Relaxed structures from a DFT study of these cases:
- MoCl5 adsorbed on a full inhibitor layer of octylphosphonic acid (bound by OctPO3H2 → PC8H18O3* + ½ H2; 5.4 per nm²) on bare W(110)
- the reaction MoCl5 → MoCl4* + Cl* at a full inhibitor layer of octylphosphonic acid (bound by OctPO3H2 → PC8H18O3* + ½ H2; 5.4 per nm²) on bare W(110)
- the reaction [C8H18O3P]H* + MoCl5 → [C8H18O3P]MoCl4* + HCl at a full inhibitor layer of octylphosphonic acid (bound by OctPO3H2 → PC8H18O3* + ½ H2; 5.4 per nm²) on bare W(110)
- MoCl5 adsorbed on a full inhibitor layer of octylphosphonic acid (bound by OctPO3H2 → PC8H18O3* + ½ H2; 5.4 per nm²), less one molecule per cell, on bare W(110)
- the reaction [C8H18O3P]* + MoCl5 → Cl* + [C8H18O3P]MoCl4* at a full inhibitor layer of octylphosphonic acid (bound by OctPO3H2 → PC8H18O3* + ½ H2; 5.4 per nm²), less one molecule per cell, on bare W(110)
- the reaction MoCl5 → MoCl4* + Cl* at a full inhibitor layer of octylphosphonic acid (bound by OctPO3H2 → PC8H18O3* + ½ H2; 5.4 per nm²), less one molecule per cell, on bare W(110)

They can include metastable forms and reference structures, such as a clean host or a free molecule. Learned potentials proposed many of the starting structures, and made any amorphous part.

A slab (C64Cl5H144MoO24P8W84, net moment 0.9 μB), relaxed in r2SCAN+rVV10 with the first 42 atoms held:
330
Lattice="12.9382 0 0 -5.9863 11.47 0 0 0 37.5" pbc="T T F"
W 3.862 0.273 6
W 11.586 0.819 6
W 6.373 1.365 6
W 1.159 1.912 6
W 8.883 2.458 6
W 3.669 3.004 6
W -1.545 3.55 6
W 6.179 4.096 6
W 0.965 4.643 6
W 8.69 5.189 6
W 3.476 5.735 6
W -1.738 6.281 6
W 5.986 6.827 6
W 0.772 7.374 6
W 8.497 7.92 6
W 3.283 8.466 6
W -1.931 9.012 6
W 5.793 9.558 6
W 0.579 10.104 6
W -4.635 10.651 6
W 3.09 11.197 6
W 0 0 8.235
W 7.724 0.546 8.235
W 2.51 1.092 8.235
W 10.235 1.639 8.235
W 5.021 2.185 8.235
W -0.193 2.731 8.235
W 7.531 3.277 8.235
W 2.317 3.823 8.235
W 10.042 4.37 8.235
W 4.828 4.916 8.235
W -0.386 5.462 8.235
W 7.338 6.008 8.235
W 2.124 6.554 8.235
W -3.09 7.101 8.235
W 4.635 7.647 8.235
W -0.579 8.193 8.235
W 7.145 8.739 8.235
W 1.931 9.285 8.235
W -3.283 9.832 8.235
W 4.441 10.378 8.235
W -0.772 10.924 8.235
W 3.682 3.003 10.426
W -1.544 3.546 10.434
W 6.174 4.097 10.445
W -1.736 6.3 10.443
W 3.875 0.251 10.465
W 11.6 0.824 10.457
W 6.377 1.351 10.473
W 1.161 1.892 10.468
W 8.879 2.457 10.456
W 0.979 4.652 10.467
W 8.692 5.202 10.457
W 3.476 5.744 10.51
W 5.965 6.833 10.482
W 0.782 7.374 10.483
W 8.493 7.926 10.457
W 3.27 8.454 10.501
W -1.935 9.002 10.497
W 5.769 9.589 10.46
W 0.577 10.084 10.491
W -4.638 10.646 10.48
W 3.09 11.202 10.475
W 2.523 1.081 12.582
W 10.171 1.684 12.644
W -0.262 2.768 12.61
W 7.541 3.281 12.627
W 2.399 3.746 12.629
W 10.072 4.406 12.611
W -0.363 5.468 12.563
W 7.114 8.792 12.6
W 4.43 10.427 12.593
W 7.689 0.531 12.684
W 5.04 2.163 12.66
W 4.855 4.866 12.687
W 7.351 6.002 12.658
W -3.045 7.075 12.714
W 4.598 7.673 12.737
W -0.554 8.203 12.738
W 1.927 9.281 12.661
W -3.3 9.765 12.733
W -0.809 10.866 12.711
W -0.028 0.062 12.788
W 2.139 6.519 12.768
O 0.838 5.536 14.373
O 3.499 7.043 14.532
O -0.236 3.275 14.644
O 5.616 11.272 14.576
Cl 1.388 0.845 14.716
O 9.871 1.865 14.698
O 5.24 2.057 14.67
O 7.705 3.193 14.66
O 2.275 3.543 14.663
O 9.962 4.322 14.734
O 4.715 4.852 14.778
O -0.634 7.945 14.844
Mo 8.252 7.991 14.786
Cl 5.859 8.579 14.769
O 7.441 0.598 14.919
O -2.907 6.997 14.879
O -0.764 11.037 14.874
P 0.955 4.147 15.149
Cl 7.342 5.835 15.066
H 1.849 10.519 15.114
P 9.131 3.119 15.209
O 2.029 9.524 15.18
Cl -3.217 9.814 15.222
P 5.948 0.863 15.316
H -1.906 4.999 15.415
P 4.029 5.964 15.541
H -0.803 2.259 15.621
P -1.571 7.103 15.695
H 9.358 0.457 15.763
O -1.218 5.603 15.874
P 11.434 0.194 16.049
H -0.318 9.978 15.991
O 2.765 5.495 16.303
O 11.89 1.639 16.385
O 3.929 11.451 16.418
H 2.17 6.334 16.457
O 1.385 7.467 16.565
P 1.513 8.94 16.571
H 5.82 7.152 16.768
O 0.163 9.697 16.837
C 0.73 4.126 16.932
H 5.722 2.385 17.007
C 8.959 3.052 16.991
C 4.955 6.539 16.97
H 6.155 9.642 17.01
C 5.715 1.29 17.063
H 7.876 2.994 17.132
H -0.269 3.723 17.098
H -5.575 10.906 17.149
H 4.661 1.038 17.258
H 9.377 2.099 17.319
H 0.681 5.161 17.25
Cl 7.941 7.935 17.329
C 6.295 10.691 17.259
H 2.737 3.383 17.353
C -1.81 7.593 17.41
H 9.191 5.145 17.545
H 4.227 7.148 17.518
H -1.779 8.673 17.499
H 4.741 4.449 17.568
H 6.388 5.061 17.595
H -2.85 7.31 17.582
H 3.599 9.128 17.627
C 1.738 3.365 17.791
C 5.35 5.32 17.831
H 1.457 2.316 17.877
H 10.593 4.132 17.905
C 9.5 4.155 17.898
C 2.586 9.427 17.912
H 7.652 1.054 18.003
H 2.603 10.511 17.99
C 6.602 0.841 18.219
H 0.113 6.996 18.248
O 2.308 0.218 18.444
H -1.16 5.817 18.433
H -1.325 10.449 18.366
H 0.552 11.238 18.366
C -0.946 6.887 18.471
C 5.85 10.904 18.714
H -4.24 9.027 18.839
H 4.8 10.63 18.813
H 11.353 1.54 18.925
H 2.066 5.096 18.999
H 0.123 1.162 19.083
C 1.733 4.058 19.148
H 2.215 7.705 19.172
C 2.174 8.798 19.244
C 12.058 0.807 19.337
C 8.947 3.885 19.295
H 7.858 4.008 19.261
C 5.192 5.568 19.327
H 6.415 10.168 19.3
O -1.599 10.477 19.293
C 6.195 1.519 19.522
H 6.388 2.596 19.465
H 9.12 2.825 19.532
H 0.694 4.138 19.497
H 4.144 5.823 19.531
H 5.91 7.608 19.463
H 1.131 9.053 19.466
P -3.152 10.809 19.503
H 5.113 1.41 19.65
H 7.14 6.398 19.709
O -3.908 9.434 19.681
H 3.6 3.296 19.901
H 5.376 4.626 19.858
C 6.093 6.633 19.932
C -1.21 7.402 19.883
H -0.968 8.464 19.937
H -2.278 7.341 20.117
C 2.565 3.421 20.241
H 4.094 8.95 20.214
H 9.276 5.778 20.279
H 2.183 2.415 20.434
C 9.494 4.717 20.44
C 3.062 9.283 20.382
H 3.092 10.38 20.367
H -2.354 4.626 20.474
H 7.99 1.078 20.636
C 6.906 0.923 20.729
H 0.663 6.748 20.727
H 0.764 11.306 20.727
C 11.915 0.753 20.856
H -0.63 5.594 20.928
H 0.05 2.603 20.989
C -0.407 6.668 20.95
H 10.921 0.377 21.129
H 12.624 0.01 21.248
H 3.365 0.92 21.161
C -3.141 11.429 21.181
H 2.763 5.296 21.266
H 1.802 0.169 21.44
H 11.29 2.743 21.388
C 5.898 6.733 21.438
C -0.767 2.104 21.52
C 2.522 4.253 21.516
H 7.806 4.421 21.73
H 4.852 6.987 21.657
C 8.892 4.26 21.764
H 7.851 7.566 21.807
H 2.631 7.732 21.816
C 2.6 8.828 21.756
H 6.57 8.752 21.781
H 9.028 3.174 21.86
H 1.491 4.276 21.893
H 6.057 5.742 21.885
H 1.548 9.108 21.896
H -1.435 10.4 21.986
C 6.423 1.491 22.054
H 6.543 2.581 22.053
C 6.813 7.736 22.122
H -2.934 9.504 22.142
H 5.346 1.31 22.15
C -2.501 10.507 22.214
H 4.489 3.806 22.263
C -0.677 7.206 22.35
H -0.416 8.27 22.387
C 3.455 3.8 22.628
H -1.755 7.161 22.551
H 4.492 9.201 22.714
H 3.351 10.524 22.834
H 3.233 2.761 22.906
H 9.3 6.021 22.936
C 3.432 9.431 22.878
C -0.414 2.029 23.001
H -2.395 4.786 23.043
C 9.456 4.937 23.003
H 0.537 1.49 23.122
H 8.21 1.128 23.199
C 7.136 0.91 23.267
H 1.153 6.542 23.263
H 1.063 11.284 23.252
H -0.232 3.043 23.38
H -0.162 5.395 23.393
C 0.075 6.467 23.447
H 3.477 5.733 23.548
H 11.353 0.312 23.582
C 6.719 7.661 23.641
C -2.67 11.039 23.632
H 3.658 0.61 23.679
H 10.493 1.836 23.669
C 11.464 1.363 23.87
C 3.339 4.69 23.859
H 5.666 7.715 23.942
H -3.737 11.06 23.887
H 7.072 6.676 23.97
H 7.154 9.743 24.049
H -4.366 8.694 24.061
H 2.317 4.623 24.247
H 7.737 4.554 24.227
C 8.824 4.419 24.289
H 3.128 7.861 24.321
C 7.516 8.751 24.338
C 3.011 8.951 24.259
H 8.987 3.337 24.361
H 1.938 9.143 24.397
H -0.839 10.249 24.421
H -2.194 9.151 24.534
H 5.523 1.21 24.644
C 6.59 1.444 24.583
H 6.657 2.535 24.579
H 5.358 4.481 24.61
C -1.912 10.204 24.651
C -0.24 6.982 24.844
H 0.008 8.046 24.897
C 4.33 4.36 24.962
H -1.321 6.919 25.011
H 4.857 9.448 25.248
H 4.218 3.327 25.301
H 3.631 10.692 25.339
C 11.791 1.461 25.353
H 7.452 8.676 25.426
C 3.783 9.61 25.393
C 9.356 5.102 25.54
H 9.182 6.181 25.501
H -0.186 0.985 25.571
H -2.506 4.945 25.642
H -1.074 2.506 25.667
C 7.307 0.892 25.805
H 8.362 1.184 25.805
H 4.197 5.012 25.829
H 1.578 6.336 25.831
H 1.283 11.269 25.821
H 0.261 5.168 25.928
C 0.496 6.237 25.947
H 11.035 0.977 25.973
C -2.135 10.623 26.096
H 4.155 0.2 26.227
H -3.207 10.586 26.325
H 8.876 4.718 26.443
H 6.862 1.255 26.733
C 3.364 9.094 26.763
H -0.309 9.74 26.81
H 0.232 6.62 26.935
H 3.56 8.023 26.853
H 2.293 9.243 26.926
H -1.713 8.709 26.982
C -1.372 9.747 27.082
H 3.898 9.601 27.569
C -1.51 10.188 28.532
H -1.171 11.226 28.626
H -2.569 10.186 28.813
H 0.344 9.313 29.238
H -1.06 8.264 29.426
C -0.721 9.301 29.486
H -0.825 9.626 30.522

A slab (C64H144O24P8W84), relaxed in r2SCAN+rVV10 with the first 42 atoms held:
324
Lattice="12.9382 0 0 -5.9863 11.47 0 0 0 35" pbc="T T F"
W 3.862 0.273 6
W 11.586 0.819 6
W 6.373 1.365 6
W 1.159 1.912 6
W 8.883 2.458 6
W 3.669 3.004 6
W -1.545 3.55 6
W 6.179 4.096 6
W 0.965 4.643 6
W 8.69 5.189 6
W 3.476 5.735 6
W -1.738 6.281 6
W 5.986 6.827 6
W 0.772 7.374 6
W 8.497 7.92 6
W 3.283 8.466 6
W -1.931 9.012 6
W 5.793 9.558 6
W 0.579 10.104 6
W -4.635 10.651 6
W 3.09 11.197 6
W 0 0 8.235
W 7.724 0.546 8.235
W 2.51 1.092 8.235
W 10.235 1.639 8.235
W 5.021 2.185 8.235
W -0.193 2.731 8.235
W 7.531 3.277 8.235
W 2.317 3.823 8.235
W 10.042 4.37 8.235
W 4.828 4.916 8.235
W -0.386 5.462 8.235
W 7.338 6.008 8.235
W 2.124 6.554 8.235
W -3.09 7.101 8.235
W 4.635 7.647 8.235
W -0.579 8.193 8.235
W 7.145 8.739 8.235
W 1.931 9.285 8.235
W -3.283 9.832 8.235
W 4.441 10.378 8.235
W -0.772 10.924 8.235
W 3.694 3.019 10.433
W 6.172 4.083 10.447
W 8.482 7.927 10.448
W 3.875 0.278 10.467
W 11.605 0.823 10.46
W 6.386 1.361 10.487
W 1.158 1.897 10.474
W 8.887 2.459 10.482
W -1.546 3.538 10.467
W 0.961 4.636 10.467
W 8.689 5.196 10.469
W 3.47 5.747 10.493
W -1.755 6.299 10.474
W 5.966 6.813 10.465
W 0.774 7.373 10.493
W 3.269 8.457 10.462
W -1.934 9.006 10.489
W 5.787 9.563 10.477
W 0.572 10.091 10.497
W -4.635 10.651 10.452
W 3.098 11.203 10.476
W 2.53 1.058 12.562
W 2.426 3.746 12.603
W -0.398 5.448 12.586
W 7.327 6.027 12.554
W 7.136 8.743 12.573
W -3.322 9.834 12.584
W 4.439 10.395 12.574
W 7.706 0.552 12.668
W 10.224 1.634 12.688
W 5.074 2.188 12.669
W -0.2 2.714 12.671
W 7.555 3.3 12.694
W 10.08 4.414 12.655
W 4.862 4.923 12.731
W 2.095 6.559 12.664
W 4.599 7.658 12.718
W 1.917 9.253 12.67
W -0.823 10.875 12.727
W 0.009 0.001 12.765
W -3.146 7.128 12.753
W -0.605 8.213 12.757
O 0.923 5.58 14.326
O 5.232 2.041 14.702
O 2.45 3.635 14.685
O 9.959 1.806 14.779
O 7.781 3.247 14.785
O -0.053 3.264 14.77
O 10.017 4.293 14.797
O 4.939 5.117 14.795
O 4.574 7.647 14.798
O 7.432 0.601 14.892
O -3.118 7.233 14.868
O -0.737 8.047 14.859
O -0.786 11.002 14.943
O -5.879 11.388 14.86
O 2.127 9.667 15.015
H 1.879 10.686 15.033
P 1.115 4.229 15.123
P 5.942 0.837 15.327
P 9.218 3.071 15.28
H -1.925 5.054 15.418
H 10.268 0.498 15.517
H 7.267 6.722 15.473
P 4.947 6.405 15.611
P -1.773 7.208 15.602
H -0.4 2.304 15.833
O -1.277 5.747 15.809
H -0.159 9.844 16.002
O 4.769 11.231 16.016
P 12.268 0.162 16.13
O 1.8 7.452 16.236
C 6.573 6.618 16.32
P 1.778 8.927 16.37
O -0.586 1.644 16.597
H 3.062 6.734 16.6
H 6.633 4.528 16.762
O 3.965 6.305 16.826
H 6.589 7.575 16.85
O 0.383 9.547 16.797
C 1.123 4.468 16.885
H 5.886 2.365 17.037
C 5.838 1.27 17.084
C 9.194 2.902 17.073
H 1.235 5.539 17.052
H 6.827 9.605 17.11
H 9.461 1.856 17.244
H 3.178 3.854 17.153
H 8.076 5.399 17.225
C 6.984 5.455 17.224
H 0.131 4.202 17.255
C -2.001 7.724 17.33
H 3.899 9.089 17.33
H 4.801 1.053 17.372
H 8.145 3.012 17.353
H -1.974 8.814 17.376
C 6.939 10.642 17.446
H -4.93 10.875 17.476
H 2.012 2.61 17.586
C 2.207 3.686 17.625
H -3.025 7.403 17.57
C 2.912 9.426 17.661
H 2.955 10.514 17.727
H 7.84 0.981 17.837
H 9.903 4.82 17.831
H -1.833 3.538 17.869
C 10.044 3.752 18.019
H 0.018 7.292 17.965
C 6.816 0.769 18.142
H -1.093 5.969 18.154
H 0.787 11.161 18.244
C -0.997 7.048 18.287
H -0.88 10.305 18.396
O 2.857 0.35 18.466
C 6.492 5.566 18.665
H 5.418 5.779 18.68
H 5.21 10.767 18.734
H -3.738 9.107 18.755
C 6.295 10.851 18.822
H 2.503 7.7 18.886
H 2.364 5.272 19.041
C 2.534 8.789 19.001
C 2.228 4.182 19.059
H 7.031 7.615 19.13
H 12.057 1.516 19.153
H 6.612 4.59 19.152
H 0.759 0.936 19.287
H 1.521 9.099 19.289
O -1.192 10.396 19.31
C 9.614 3.397 19.441
H 8.323 6.446 19.377
C -0.278 0.684 19.53
C 6.546 1.393 19.508
H 6.788 2.462 19.488
H 8.53 3.537 19.512
H 4.28 3.68 19.468
H 1.244 4.012 19.519
C 7.241 6.601 19.496
H 6.613 10.016 19.457
P -2.697 10.868 19.502
H 9.784 2.322 19.592
O -3.599 9.55 19.601
H 5.473 1.344 19.717
C -1.149 7.371 19.769
C 3.299 3.581 19.949
H -1.022 8.435 19.94
H 4.505 8.777 19.863
H 3.119 2.507 20.06
H -2.169 7.136 20.101
C 3.506 9.153 20.116
H 3.595 10.244 20.177
H 0.872 6.848 20.304
H 8.392 0.82 20.467
H 10.092 5.234 20.457
C 7.313 0.705 20.63
H -1.595 4.011 20.565
C 10.259 4.159 20.584
H -0.269 5.551 20.552
C -0.145 6.634 20.65
H 1.124 11.097 20.585
C 12.514 0.577 21.045
C 6.893 6.515 20.977
H 3.478 5.355 21.118
H 5.815 6.678 21.11
C -2.707 11.377 21.214
H 11.464 0.403 21.314
H 3.755 0.891 21.261
H 1.047 2.122 21.298
C 3.308 4.283 21.296
H 7.084 5.489 21.32
H 3.07 7.52 21.45
H 7.066 11.152 21.391
H 2.23 0.05 21.485
C 3.091 8.617 21.476
H -0.586 2.64 21.64
H 8.744 7.395 21.637
H 7.403 8.517 21.598
H 2.308 4.217 21.744
H 2.061 8.931 21.691
C 0.112 1.807 21.776
H 5.329 3.779 21.833
C 9.687 3.714 21.926
H 8.598 3.854 21.901
C 7.671 7.483 21.856
H -0.961 10.328 21.903
C 6.95 1.219 22.015
H 9.844 2.633 22.044
H -2.438 9.395 22.034
H 7.119 2.301 22.064
C -0.282 7.036 22.112
H 5.874 1.082 22.176
H -0.039 8.101 22.219
C -2.021 10.399 22.167
C 4.337 3.796 22.3
H -1.335 6.946 22.409
H 5.031 8.765 22.402
H 4.118 2.762 22.597
C 4 9.085 22.604
H 4.022 10.182 22.615
H 0.375 5.159 22.939
H 1.634 6.371 22.85
H 8.786 0.724 23.03
H -2.833 5.524 23.009
C 7.709 0.544 23.148
C 10.239 4.443 23.143
C 0.572 6.23 23.082
H 1.591 10.925 23.079
H -1.616 4.278 23.218
H 4.614 5.704 23.214
C 0.36 1.602 23.267
C 7.44 7.245 23.343
H 1.194 0.902 23.408
C 4.369 4.685 23.535
H 7.78 6.236 23.6
H 6.364 7.259 23.551
C -2.155 10.815 23.626
H 11.837 0.078 23.693
H 4.148 0.389 23.747
H 0.69 2.552 23.708
H 11.222 1.714 23.808
H -3.21 10.781 23.92
C 12.09 1.086 24.04
H 3.36 4.734 23.96
H 3.565 7.481 23.974
H -3.711 8.249 24.037
C 3.562 8.578 23.971
H 7.795 9.279 23.999
H 2.518 8.872 24.144
H 6.364 4.168 24.173
C 8.149 8.267 24.219
H -0.281 9.993 24.282
C 9.568 4.019 24.443
H 8.489 4.186 24.354
H -1.618 8.872 24.361
C 7.261 1.025 24.521
C 0.306 6.61 24.532
C -1.344 9.916 24.547
H 6.186 0.847 24.626
H 7.391 2.109 24.578
H 9.691 2.939 24.584
C 5.358 4.234 24.594
H -0.769 6.514 24.727
H 0.54 7.67 24.671
H 5.468 8.834 24.937
H 5.1 3.245 24.981
C 4.419 9.089 25.121
H 4.373 10.182 25.142
H 7.986 8.08 25.283
H 0.883 4.714 25.419
H 5.396 4.927 25.437
H 2.159 5.933 25.433
C 12.33 1.066 25.542
C 1.083 5.783 25.545
H 9.074 0.591 25.622
H -2.991 5.837 25.562
H 1.919 10.742 25.621
C 8.007 0.36 25.667
C 10.095 4.758 25.665
H 0.243 0.427 25.792
H -1.773 4.582 25.798
H -0.386 2.07 25.916
C -1.517 10.221 26.028
H 11.464 0.691 26.091
H -1.192 11.249 26.233
H -2.583 10.181 26.285
H 4.079 7.438 26.486
C 3.984 8.527 26.468
H 7.635 0.69 26.639
H 9.588 4.437 26.577
H 0.818 6.055 26.57
H 0.31 9.249 26.615
H -1.111 8.236 26.748
H 2.935 8.765 26.671
C -0.745 9.256 26.918
H 4.581 8.929 27.288
C -0.83 9.582 28.403
H -0.453 10.597 28.569
H -1.882 9.593 28.711
H 1.006 8.586 28.978
H -0.433 7.58 29.13
C -0.05 8.595 29.26
H -0.111 8.841 30.321

A slab (C56Cl5H126MoO21P7W84, net moment 1.6 μB), relaxed in r2SCAN+rVV10 with the first 42 atoms held:
300
Lattice="12.9382 0 0 -5.9863 11.47 0 0 0 37.5" pbc="T T F"
W 3.862 0.273 6
W 11.586 0.819 6
W 6.373 1.365 6
W 1.159 1.912 6
W 8.883 2.458 6
W 3.669 3.004 6
W -1.545 3.55 6
W 6.179 4.096 6
W 0.965 4.643 6
W 8.69 5.189 6
W 3.476 5.735 6
W -1.738 6.281 6
W 5.986 6.827 6
W 0.772 7.374 6
W 8.497 7.92 6
W 3.283 8.466 6
W -1.931 9.012 6
W 5.793 9.558 6
W 0.579 10.104 6
W -4.635 10.651 6
W 3.09 11.197 6
W 0 0 8.235
W 7.724 0.546 8.235
W 2.51 1.092 8.235
W 10.235 1.639 8.235
W 5.021 2.185 8.235
W -0.193 2.731 8.235
W 7.531 3.277 8.235
W 2.317 3.823 8.235
W 10.042 4.37 8.235
W 4.828 4.916 8.235
W -0.386 5.462 8.235
W 7.338 6.008 8.235
W 2.124 6.554 8.235
W -3.09 7.101 8.235
W 4.635 7.647 8.235
W -0.579 8.193 8.235
W 7.145 8.739 8.235
W 1.931 9.285 8.235
W -3.283 9.832 8.235
W 4.441 10.378 8.235
W -0.772 10.924 8.235
W 8.476 7.899 10.449
W 3.869 0.29 10.456
W 11.596 0.822 10.456
W 6.369 1.359 10.479
W 1.169 1.928 10.478
W 8.884 2.454 10.465
W 3.675 3.013 10.461
W -1.538 3.556 10.461
W 6.18 4.089 10.468
W 0.972 4.658 10.48
W 8.685 5.188 10.475
W 3.462 5.732 10.463
W -1.739 6.282 10.477
W 5.984 6.83 10.47
W 0.773 7.379 10.487
W 3.281 8.464 10.475
W -1.945 9.007 10.471
W 5.796 9.568 10.471
W 0.573 10.093 10.466
W -4.631 10.643 10.463
W 3.088 11.187 10.465
W 0.027 0.017 12.629
W 7.7 0.525 12.62
W 2.52 1.121 12.633
W 10.256 1.619 12.596
W 10.064 4.345 12.64
W 4.838 4.907 12.623
W -0.394 5.491 12.645
W 4.631 7.644 12.565
W -3.317 9.826 12.562
W 5.057 2.169 12.7
W -0.156 2.747 12.688
W 7.578 3.236 12.677
W 2.362 3.879 12.673
W 7.335 5.994 12.701
W -3.134 7.082 12.68
W -0.61 8.21 12.68
W 7.11 8.732 12.689
W 1.932 9.297 12.682
W 4.462 10.369 12.695
W -0.829 10.882 12.677
W 2.138 6.592 12.761
O 10.095 1.663 14.827
O 5.286 1.983 14.815
O 0.063 2.805 14.834
O 7.841 3.028 14.817
O 7.26 5.695 14.813
O -3.074 6.923 14.785
O -0.831 8.069 14.849
O 1.992 9.421 14.813
O -0.877 10.901 14.824
O -5.878 11.443 14.766
O 7.397 0.428 14.948
O 2.429 3.827 14.863
O 10.12 4.116 14.867
O 4.886 4.875 14.893
O -0.795 5.593 14.935
O 2.381 6.935 14.938
O 6.801 8.933 14.878
O 4.733 10.486 14.924
H 1.462 0.619 15.041
O 2.188 1.328 14.976
H -1.342 4.767 15.078
H 1.631 10.904 15.051
H 10.02 0.743 15.173
H 3.995 4.621 15.246
P 5.821 0.663 15.342
P 9.256 2.96 15.338
P -1.674 6.898 15.347
P 6.208 10.3 15.332
P 1.488 2.743 15.366
H 6.108 7.862 15.463
P 6.029 5.684 15.666
P 2.148 8.202 15.752
O 5.533 7.114 15.947
H 0.095 8.287 16.004
O 0.858 8.159 16.649
H 4.304 8.676 16.569
H -4.323 10.365 16.941
H 6.518 3.841 17.007
C 3.334 8.564 17.027
C 5.807 0.752 17.136
C 9.258 2.819 17.125
C -1.754 6.859 17.143
C 6.45 10.382 17.108
H 11.368 2.35 17.243
H 3.617 2.589 17.182
C 1.452 2.715 17.153
C 6.242 4.875 17.234
H 0.159 5.849 17.274
H 7.91 8.799 17.261
H 7.813 0.03 17.406
H 1.1 1.714 17.431
H 5.975 1.807 17.38
H 8.308 2.37 17.428
H -2.791 6.632 17.404
H 3.031 9.552 17.394
H 6.341 11.435 17.386
H 4.785 0.521 17.457
H 10.308 0.975 17.499
H 0.694 3.424 17.5
H 9.257 3.845 17.504
H -1.577 7.885 17.482
C -5.106 9.86 17.522
H 8.238 5.6 17.567
H 5.666 9.838 17.635
C 10.431 2.043 17.723
H 5.268 4.852 17.737
H 0.598 10.289 17.714
C 2.81 3 17.801
H 2.962 4.087 17.827
H -1.204 4.884 17.824
C -0.777 5.897 17.835
H 3.571 6.564 17.82
C 0.839 11.346 17.859
C 7.29 5.558 18.115
C 3.387 7.578 18.193
H 7.004 6.598 18.296
H 5.448 7.939 18.643
H 2.418 7.553 18.704
H -2.698 9.959 18.92
C -4.852 10.053 19.01
H 2.82 1.332 19.152
C 10.528 2.236 19.232
C 2.896 2.428 19.21
H -0.068 7.348 19.23
C 4.485 7.987 19.166
H -3.473 8.415 19.239
C 6.932 0.188 19.347
H -0.342 1.675 19.332
H 5.045 2.544 19.342
H 7.589 3.764 19.278
C -0.474 6.329 19.26
H -4.9 11.12 19.258
H 10.671 3.303 19.449
C 7.474 4.842 19.448
H 1.423 5.314 19.367
H 4.34 9.041 19.437
H 7.139 1.259 19.48
C -3.52 9.486 19.481
H 2.983 11.007 19.457
H 9.583 5.199 19.647
H 7.275 9.582 19.58
H 11.486 0.367 19.702
H 9.576 1.958 19.701
H 5.971 0.004 19.843
H 2.029 2.76 19.794
H -1.401 6.39 19.842
C 11.661 1.441 19.859
C 4.17 2.808 19.949
H 1.818 9.775 19.915
H 6.563 4.949 20.048
C 0.512 5.417 19.974
C 2.046 10.846 20.014
H 4.202 3.899 20.07
H 0.086 4.407 20.061
C 8.67 5.346 20.241
H 4.674 6.108 20.215
H 8.588 6.43 20.397
C 4.574 7.177 20.449
H 6.684 7.421 20.778
H -1.149 9.526 20.931
H 3.639 7.274 21.013
C -3.302 9.683 20.975
H 4.265 1.053 21.19
H -3.345 10.753 21.208
H 0.979 1.102 21.331
C 11.858 1.705 21.345
C 4.282 2.145 21.315
H 1.313 6.941 21.26
C 5.747 7.634 21.309
H -1.972 8.023 21.302
H 8.836 3.562 21.432
C 0.877 5.937 21.358
H 5.705 8.726 21.412
H 4.34 10.574 21.404
H 6.425 2.33 21.479
H -0.895 2.776 21.505
C -1.995 9.103 21.495
H -4.139 9.231 21.522
C 2.293 11.175 21.48
H 8.485 0.78 21.588
C 8.818 4.649 21.586
H 2.748 4.884 21.552
H -1.987 4.844 21.742
H 6.82 11.297 21.794
C 0.074 0.9 21.923
H 10.934 1.475 21.889
H 3.396 2.394 21.912
H -0.041 6.071 21.94
H 3.246 9.306 21.932
C 3.465 10.377 22.04
C 5.532 2.547 22.082
C 1.829 5.04 22.134
H 1.383 10.983 22.059
H 5.529 3.635 22.23
H 7.928 4.848 22.196
H 1.374 4.046 22.254
C 10.063 5.064 22.353
H -2.879 6.154 22.5
H 5.814 5.924 22.623
C 5.801 7.02 22.699
H 0.37 9.077 22.942
H 7.925 7.228 22.964
C -1.783 9.354 22.983
H 4.883 7.273 23.243
H -1.783 10.434 23.166
H 2.457 0.62 23.345
H 5.696 0.771 23.279
C 0.363 1.18 23.389
C 5.657 1.857 23.434
H 2.666 6.578 23.376
H -0.53 7.647 23.436
H 0.556 2.251 23.526
C 2.189 5.598 23.505
C 7.006 7.491 23.505
C -0.499 8.735 23.512
H -2.642 8.961 23.54
C 3.827 10.667 23.492
H 9.992 0.271 23.623
H 10.175 3.286 23.554
H 6.988 8.587 23.563
H 7.803 2.095 23.669
C 10.192 4.372 23.702
H 4.781 10.182 23.728
H 4.042 4.502 23.773
H -4.622 10.77 23.777
C 1.546 0.372 23.899
H -0.591 4.466 23.889
H 12.417 0.951 23.992
H 4.75 2.045 24.019
H 1.271 5.785 24.071
C 6.88 2.31 24.215
H 9.314 4.605 24.314
C 3.099 4.674 24.3
H 6.85 3.388 24.396
C -1.482 4.765 24.449
H 2.57 9.14 24.382
H 1.835 10.746 24.373
H 2.623 3.702 24.46
C 2.778 10.208 24.495
H -1.438 5.847 24.602
H -0.328 8.988 24.559
H 7.068 5.817 24.885
C 7.045 6.91 24.91
H 1.726 0.552 24.957
H 6.949 1.817 25.184
H 3.338 5.088 25.28
H -1.432 4.297 25.431
H 6.163 7.211 25.479
H 7.922 7.249 25.463
H 3.127 10.379 25.513
Cl 9.824 1.796 26.107
Cl 6.125 10.98 26.421
Cl 0.703 2.396 26.771
Mo 11.637 1.6 27.458
Cl -1.8 3.698 28.355
Cl 11.443 0.605 29.445
